Computed values

crystal, symmetry, system, theory, remark, energy of substitution [eV]
VWRh6, P-6m2, "Ti substituting for V, 1 in 6", PET-OMat-S (machine-learned potential), -, -1.01
triclinic Zn10Cu2Zr, "P-1, #2", "Mg_{Zn} (10-fold site), 1/20 substitution", LDA, doubtful: it includes the strain energy of another functional's geometry, 0.71
chromium aluminum carbide MAX phase, "P6_3/mmc, #194", "Re_{Al}, 1/8 substitution", HSE06, doubtful: it includes the strain energy of another functional's geometry, -2.52
Hf2Zr2Al2C5, Cm, "Si substituting for Al (4-fold site), 1 in 6", HSE06, doubtful: it includes the strain energy of another functional's geometry, -0.01
In3AlAsSb3, P3m1, "S substituting for As, 1 in 4", HSE06, -, 0.16
La2Pd4ZnAl3, C222, "Ge substituting for Al (4-fold site), 1 in 9", r2SCAN, -, -0.21
NiAs-type CuSn, "P6_3/mmc, #194", "Ti_{Sn}, 1/16 substitution", BEEF-vdW, doubtful, 0.99
monoclinic AlGaInSb3, "P2, #3", "Tl_{In}, 1/4 substitution", LDA, doubtful: it includes the strain energy of another functional's geometry, 0.54
monoclinic GaSc7N8, "C2/m, #12", "C_{N} (site 2 of 4), 1/24 substitution", SevenNet-l3i5 (machine-learned potential), -, 2.99
orthorhombic strontium yttrium oxide (SrY2O4), "Cmcm, #63", "Ca_{Sr}, 1/4 substitution", HSE06, doubtful: it includes the strain energy of another functional's geometry, -0.08
Ti2Ge, I4/mcm, "In substituting for Ge, 1 in 8", LDA, doubtful: it includes the strain energy of another functional's geometry, 2.29
tetragonal Zr3Te, "P4/mmm, #123", "S_{Te}, 1/8 substitution", PET-MAD-S 1.6 (machine-learned potential), -, -0.15